Formula, Symmetry, Case, measured, Functional, Remark, Result
tetragonal ZrHfGe2O8, "I-4, tetragonal", -, -, GGA-PBE, doubtful, orientationally averaged effective hole mass (harmonic average) 1.484 m0
cubic SnPtS, "P2_13, cubic", +2.25% shear strain between [110] and [001], -, GGA-PBEsol, doubtful, orientationally averaged effective hole mass (harmonic average) 0.347 m0
tetragonal SnPbTl2I6, "P4/mmm, tetragonal", -, -, r2SCAN+rVV10, -, orientationally averaged effective hole mass (harmonic average) 0.059 m0
3C-SiC, F-43m, -3% biaxial strain in the (111) plane, "unstrained SiC (3C, F-43m): hole mass 0.45 m_e", GLLB-SC, -, orientationally averaged effective hole mass (harmonic average) 0.540 m0
monoclinic In2O3, "C2/m, monoclinic", +1% biaxial strain in the (100) plane, -, GGA-PBEsol, doubtful, orientationally averaged effective hole mass (harmonic average) 2.501 m0
orthorhombic SrH4O3, "Pmc2_1, orthorhombic", "+1.6% biaxial strain in the (100) plane, other dimensions held", -, PBE+D3(BJ), doubtful, orientationally averaged effective hole mass (harmonic average) 3.572 m0
BN, F-43m, at 6 GPa, -, GFN1-xTB (tight binding), -, orientationally averaged effective hole mass (harmonic average) 0.741 m0
rhombohedral Ta2AgLiO6, "R3, rhombohedral", -, -, PBE+U, doubtful, orientationally averaged effective hole mass (harmonic average) 1.876 m0
monoclinic AlB5P6, "Cm, monoclinic", -1.6% uniaxial strain along [100], -, GGA-PBE, -, "orientationally averaged effective hole mass (harmonic average) 0.302 m0; E_strain 3.068 meV/atom; uniaxial stress (+ tensile, − compressive) -4.621 GPa"
monoclinic ordered GeS0.5Se0.5, "P2_1/c, monoclinic", -, -, rVV10, -, orientationally averaged effective hole mass (harmonic average) 0.595 m0; energy relative to the Pmn21 ordering -1.505 meV/atom
ordered GaSe0.75S0.25, -, "isolated sheet, +1% biaxial strain in its plane", -, GGA-PBEsol, doubtful, orientationally averaged effective hole mass (harmonic average) 2.544 m0
M'-type TaYO4, -, -, -, GLLB-SC, -, orientationally averaged effective hole mass (harmonic average) 2.106 m0
GeSiN2O, P21, +0.75% biaxial strain in the (100) plane, -, GGA-PBE, doubtful, orientationally averaged effective hole mass (harmonic average) 7.661 m0
Y2Al3BN6, P3m1, -, -, r2SCAN meta-GGA, -, orientationally averaged effective hole mass (harmonic average) 1.024 m0
orthorhombic Mn2SeSO8, "Amm2, orthorhombic", -, -, DFT-LDA, -, orientationally averaged effective hole mass (harmonic average) 1.106 m0; largest atomic spin magnetic moment 4.769 μ_B
W4SSe7, Pm, -0.5% biaxial strain in the (001) plane, -, PBE+D3(BJ), -, orientationally averaged effective hole mass (harmonic average) 0.847 m0; E_strain 0.796 meV/atom; ⟨σ∥⟩ (tension positive) -1.227 GPa